Calculated properties

Formula  System  Method  e²qQ/h for ⁶⁹Ga [MHz]  Voronoi spin population of the atom [electrons]
wurtzite gallium nitride  F_i-Fe_Ga complex, charge -1, spin 5/2, about Cs symmetry, nucleus: Ga with 4 N at 1.90 to 1.96 Å, 3.2 Å from the atom with the most spin, mean of 2 alike  r²SCAN on HSE06 geometries  -9.53  0.008